crystal; symmetry; system; method; remark; result
ZB GaAs; -; Mn_Ga center, total magnetic moment 4 μB for q = 0 and 5 μB for q = -1; HISS; "depends on the cell's size; from an extrapolated curve; such barriers missed their lab check, and real ones can be far lower"; classical capture barrier from the configuration-coordinate curves (hole capture at charge -1) 0.04 eV
Rh(MeCp) adsorbed on Rh(211); -; -; RPBE//rev-vdW-DF2; the same calculation in rev-vdW-DF2 missed its lab check; formation energy (against Rh(s), CH4(g) and H2(g)) 6.19 eV
surface reaction SiF2* → SiF* + F* on the Si-terminated IrSi(011) surface (axes b < a < c); -; -; harmonic transition-state theory on rev-vdW-DF2; this method missed its lab check on barriers; "log10 of the forward rate constant in s⁻¹ (200 °C) 7.9; log10 of the forward rate constant in s⁻¹ (300 °C) 8.7; log10 of the forward rate constant in s⁻¹ (400 °C) 9.3; log10 of the backward rate constant in s⁻¹ (300 °C, per site at unit coverages) 9.7; log10 of the reaction probability per collision from the gas (300 °C) 0.0"
SiMe3Cl adsorbed on bare θ-TaN(0001), ending in Ta; -; coverage 1.12 per nm², reacted: split into SiC2H6 (on Ta), CH3 (on Ta) and Cl (on Ta), 1 Si-C and 1 Si-Cl bonds opened; rev-vdW-DF2; "the same calculation in r2SCAN+rVV10 missed its lab check; the surface is metastable, as it has a lower form; other products may be lower"; reactive adsorption energy from the gas (negative if exothermic) -3.40 eV
coincidence interface of NiAl(110) with Al-terminated α-Al2O3(0001); -; 8:5 coincidence cell, rotation angle 0°, Al2O3 strained by -1.8% and -3.7%; r2SCAN+rVV10; "the same calculation in r2SCAN missed its lab check; an idealized interface; the partner is strained, as a thick film wouldn't be; a lower structure may exist; the conductor's atoms have changed the termination; the work of separation splits a layer arbitrarily"; work of separation (each face keeping its interfacial atoms) 3.27 J/m²
a-SiO2 slab with 4.1 surface OH per nm²; -; "H2 adsorbed on a full inhibitor layer of bis(dimethylamino)dimethylsilane (bound by SiMe2(NMe2)2 + H* → SiC4H12N* + C2H7N; 2.1 per nm²), cell footprint 1.45 nm², gas pressure set to 10 Pa"; transition-state theory on HSE06-D3(BJ)//r2SCAN+rVV10; "r2SCAN+rVV10 missed its lab check on layers' densities and losses; one patch of a glass that a learned potential made; the slab has a lower form"; log10 of the equilibrium fractional coverage by the intact molecule, ignoring reactions (250 °C) -8.4
c-BN; -; H_N center, q = -2, H displaced from the lattice site on relaxation, similar to a vacancy–interstitial complex; HSE06 hybrid DFT; from a small supercell, whose images affect the defect strongly; "distance from H to N (the nearest N among the neighbors of H and of its starting site) 1.04 Å; stretching force constant between H and N (the nearest N among the neighbors of H and of its starting site) 29.7 eV/Å²; distance from H to N (the 2nd to 3rd nearest N among the neighbors of H and of its starting site) 1.91 Å; stretching force constant between H and N (the 2nd to 3rd nearest N among the neighbors of H and of its starting site) -0.8 eV/Å²; distance from H to B (the nearest B among the neighbors of H and of its starting site) 2.02 Å; stretching force constant between H and B (the nearest B among the neighbors of H and of its starting site) 1.1 eV/Å²"
a-HfO2 surface, F surface density 6.7 nm⁻²; -; ligand transfer F* + SiCl2(CH3)2 → Cl* + SiFCl(CH3)2, which hands Cl to a top Hf atom (originally bonded to 5 F and 1 O), 1.19 nm² supercell; ωB97M-V//r2SCAN+rVV10; "r2SCAN+rVV10 missed its lab check on barriers; a higher saddle may lie on the way; one patch of a glass that a learned potential made; the barrier may be largely the molecule's release from another site; the surface is metastable, as it has a lower form"; "activation barrier (from the adsorbed state) 1.15 eV; transition-state energy (relative to the separated reactants) 0.09 eV; reverse barrier (from the adsorbed products) 0.99 eV; overall barrier (largest rise from any state to a later one, desorption included) 1.15 eV"
Mo(110) (clean surface); -; ordered monolayer of the thiol C2H6S (R-SH → RS* + ½ H2, R = ethyl), molecular coverage 4.09 nm⁻², 2 per periodic cell; BEEF-vdW on rev-vdW-DF2 geometries; "this kind of calculation missed its lab check; such changes were mostly too negative"; change in work function on coating -1.70 eV
single Ru adatom on Cu(111) covered by one pseudomorphic Ni layer; -; -; transition-state theory on r2SCAN+rVV10 with PBEsol's prefactor; "not checked against measurements; the added element's arrangement is assumed; only a scale, as the barrier is under 3 kT"; "rate per path of hopping in the easiest direction (250 °C) 2.7e+11 s⁻¹; rate per path of hopping in the easiest direction (400 °C) 4.6e+11 s⁻¹"
sphalerite ZnSe; -; C_i center; r2SCAN with HSE06 band edges; a lower state may be missing; "highest stable charge 2 e; lowest stable charge -1 e"
parallel bilayer of InSe in AbbA AbbA stacking; -; +2% equibiaxial strain, bottom-up stacking notation, uppercase anions; optB86b-vdW; "not checked against measurements; sensitive to the choice of valence shells"; "energy relative to AbbA BccB stacking 103.71 meV per unit cell; interlayer spacing between the facing atomic planes 3.775 Å"
InGaZnO4; P2/m; F on O's site next to Li on Zn's site, Ga and Zn ordered in rows, charge +2, spin 1, on the O site with 3 In and 1 Zn at a mean 2.12 Å, about C1 symmetry, nucleus: Ga with 5 O at 1.87 to 2.11 Å, 1.91 Å from the atom with the most spin; HSE06 hybrid DFT; the isotropic part lacks core polarization; "principal ⁶⁹Ga hyperfine value (smallest in size) -39.8 MHz; principal ⁶⁹Ga hyperfine value (middle in size) -40.9 MHz; principal ⁶⁹Ga hyperfine value (largest in size) -41.8 MHz"
gas-phase dissociative electron attachment e⁻ + CuH(vtms) → Cu(vtms) + H⁻; -; vtms: vinyltrimethylsilane; ωB97M-V//ωB97X-D3(BJ); not checked against measurements; thermochemical threshold energy at 0 K 2.81 eV
LiNbO3; R3c; LiNbO3-type, uniaxial tension along [10-10], other stress components relaxed; DFT (PBEsol); -; "true tensile stress (at 1% tensile strain) 1.60 GPa; true tensile stress (at 2.5% tensile strain) 3.89 GPa; true tensile stress (at 5% tensile strain) 7.06 GPa; true tensile stress (at 7.5% tensile strain) 9.39 GPa; true tensile stress (at 8.8% tensile strain) 9.83 GPa; true tensile stress (at 10% tensile strain) 9.60 GPa"
YAl3N4; Cm; Co on Y's site, an ordered alloy; r2SCAN with HSE06 band edges; "less sure for a partly filled d or f shell; the host's gap may be too narrow; this method missed its lab check"; "transition level above valence band (+2/+1) 0.56 eV; transition level below conduction band (+2/+1) 3.15 eV; transition level above valence band (+1/0) 1.05 eV; transition level below conduction band (+1/0) 2.66 eV; transition level above valence band (0/-1) 2.33 eV; transition level below conduction band (0/-1) 1.38 eV"